InGaO₃ II
functional: HSE06
enthalpy of formation: -1.8 eV/atom

Sc₇Al [P6̄m2]
functional: r2SCAN
enthalpy of formation: -0.1 eV/atom

BaSrTi2O6 [Cm]
functional: r2SCAN+rVV10
enthalpy of formation: -3.5 eV/atom

Re₆RuOs [P6̄m2]
functional: HSE06
enthalpy of formation: -0.1 eV/atom